DFT (PBEsol) predicts that a (001) thin film of hafnium oxide (t ≈ 10 Å, outermost O atoms replaced with Se) has an average nearest-neighbor distance of 2.133 angstrom, a thickness between the outermost atoms of 10.89 angstrom and a substituent–host nearest-neighbor distance in the film of 2.513 angstrom.
PET-OMAD-S (machine-learned potential) predicts that a (001) slab of PdSn4 (Ccce) (9.6 Å slab) has a surface energy γ of 0.76 J m-2.
PET-MAD-S 1.6 (machine-learned potential) gives WMo (C2/m) an enthalpy of formation of 0.00 eV atom⁻¹.
DFT-LDA predicts that the (010) surface of SrZn2Si2 (Imm2) (4.4 Å film) has a work function of 4.07 eV.
SevenNet-0 (machine-learned potential) gives a (100) slab of vanadium dioxide(R) (6.9 Å slab) a surface energy γ of 0.67 J m-2.
DFT (PBE) gives Ga2GeTe (R3m) a density of states within about 0.2 eV of the Fermi energy of 0.045 states/eV per atom.
DFT (PBE) predicts that RuOs3 (Imm2) has an average distance between Ru and its 12 nearest neighbours of 2.716 angstrom.
HSE06@PBE predicts that an isolated sheet of WSeTe (P6_3mc) (1-layer-thick film) (remark: doubtful) has an electron affinity of 2.89 eV.
DFT (PBE) predicts that an isolated sheet of AlB3N4 has an ionisation energy of 5.58 eV.
HSE06@PBE gives a (111) slab of calcium chloride (Fm-3m) (3.8 Å slab) a calculated minimum direct band gap of 6.498 eV. As measured, bulk CaCl2 (Pnnm) has a band gap of 10.5 eV (single crystal, XPS and quantum yield).
r2SCAN meta-GGA gives In substituting for Sn (InSn) (next to 1 Ge and 3 Si) in Sn2Ge5Si (P3m1) (12.5% In doping) an a of 4.138 angstrom, a c of 13.70 angstrom, a doped-site bond distance d_avg, averaged over the 4 nearest neighbours of 2.568 angstrom and a ΔV_atom/V_atom of -0.144 %.
LAK gives InGaScAl3N6 (Cm) a calculated E_gap of 3.10 eV.
DFT (PBE) gives WTiSi2 (Imm2) (remark: doubtful: it includes the strain energy of another functional's geometry) an enthalpy of formation of -0.29 eV atom⁻¹.
rev-vdW-DF2 gives an isolated sheet of indium(I) iodide (Cmcm) (2 ML) an ionisation energy of 4.96 eV.
PET-OMAD-S (machine-learned potential) gives a (100) slab of Sn3Se2Te (Immm) (8.7 Å slab) a surface energy γ of 0.28 J m-2.
r2SCAN meta-GGA gives Cd4TeSe3 (P-43m) a calculated E_gap of 0.95 eV.